DFT results

| Compound | System | Method | Remark | O-C distance in the transition state (breaking bond) [Å] | Magnitude of the transition state's imaginary frequency (rigid slab) [cm-1] | Net Bader charge on the adsorbate in the transition state [e] | Zero-point correction to the forward barrier [eV] |
|---|---|---|---|---|---|---|---|
| surface reaction HCOOH_ads → CHOH_ads + O_ads on single-crystal Mo(111) | - | rev-vdW-DF2 | - | 1.92 | 343 | -1.11 | -0.02 |
| surface reaction COOH_ads → COH_ads + O_ads on single-crystal Ru(10-11) | - | rev-vdW-DF2 | - | 1.84 | 510 | -0.89 | -0.06 |
| surface reaction HCOO_ads → HCO_ads + O_ads on single-crystal Ir(211) | - | rev-vdW-DF2 | - | 1.88 | 289 | -0.88 | -0.07 |
| reaction cyclo[CH(O)CHCHCHCH]* → (Cp)* + O* on Rh(111) precovered with 9.9 O per nm² | surface cell area 1.01 nm² | rev-vdW-DF2 | the layer rearranges into a higher form than its reference, and a lower one may exist; the search may have missed a lower arrangement of the layer | 2.02 | 381 | -0.38 | -0.09 |
| CO2* dissociation to CO* + O* on Si-terminated PtSi(011) (cell axes ordered b < a < c) | - | rev-vdW-DF2 | - | 2.36 | 90 | -1.62 | -0.05 |